First-principles data

We ran r²SCAN on the point defect As(Si) (site 3 of 3) in scandium cobalt platinum silicide Sc2CoPt3Si4 (P-4m2) (1 out of 16) and found that its density of states N(E) averaged over approximately EF ± 0.4 eV is 0.440 states/eV per atom.

We ran HSE on the Ti2BN(0 0 1) surface (Cmcm) (6.0 Å thick film) and found that its density of states N(E) averaged over approximately EF ± 0.2 eV is 0.288 states/eV per atom.

When K2CuIrH6 (P-3m1) is calculated with HSE, the calculated largest energy gap near the Fermi level is 3.153 eV and the calculated electronic gap between occupied and empty levels is 3.153 eV.

We ran GGA-PBEsol on Hf6CuAs2 (P-62m) and found that its density of states N(E) averaged over approximately EF ± 0.2 eV is 0.721 states/eV per atom, its GH is 77.17 GPa, its E_VRH is 196.3 GPa, its single-crystal elastic constant C11 is 244.4 GPa, its single-crystal elastic constant C12 is 90.21 GPa and its single-crystal elastic constant C13 is 107.1 GPa.

We ran r²SCAN+SOC on Fe4ZnGa intermetallic (C2/m) and found that its density of states N(E) averaged over approximately EF ± 0.2 eV is 0.332 states/eV per atom, its largest local spin magnetic moment μ_spin is 2.540 μ_B and its maximum absolute local orbital moment is 0.044 μ_B.

When KScTeS (C2/m) is calculated with WC, the ΔEf is -1.61 eV/atom.

When the (001) surface of Ca2MgO3 (Immm) (9.8 Å film) is calculated with HSE, the average nearest-neighbor distance is 2.193 Å, the film thickness (nucleus to nucleus) is 7.959 Å and the min. internuclear distance is 2.072 Å.

When the point defect V(In)⁰ (site 4 of 5) in scandium indium nitride ScIn5N6 (P3m1) (36-atom cell, μi = μi(pure element)) is calculated with MACE-MPA-0 (machine-learned potential), the E_f is 4.29 eV.